DFT results

Within HSE06, N1 Pa1 S1 in #129 is found to have a theoretical smallest valence-to-conduction band separation at the same k-point of 0.61 eV.
Within DD-r2SCANH with spin-orbit coupling, F8 Sn3 Sr1 in #99 is found to have a theoretical band-gap energy of 4.98 eV.
ordered In0.2Al0.8Sb in #44 was studied in r2SCAN+rVV10, where its formation energy from the elements equals -0.23 eV atom⁻¹.
Within r2SCAN+rVV10, BeSn(PO4)2 in P-4 is found to have a crystal density of 3.21 g/cm^3, an energy relative to the most stable decomposition products of 144 meV/atom and an atomization energy per atom of 5.38 eV atom⁻¹.
F2 H1 Mg1 Rb1 in #123 was studied in G0W0 with the Bethe-Salpeter equation (from r2SCAN), where its lowest direct exciton energy (G0W0+BSE) equals 8.10 eV and its theoretical binding energy of the exciton associated with the optical gap equals 1.46 eV.
L21 Ni2FeGa was studied in r²SCAN, where its theoretical band-gap energy equals 0.00 eV.
H1 Mg1 Pt2 Zn1 in #123 was studied in PBE, where its volume per atom equals 13.1 A^3/atom.
Br1 Cl1 O1 V1 in #5 was studied in r2SCAN+rVV10, where its net magnetic moment μ equals 0.00 μB per atom.